With GGA-PBE, we obtain for the (110) surface of SrCaPBr (P4/mmm) (12.3 Å film) a conduction band minimum below the vacuum level of 2.6 eV.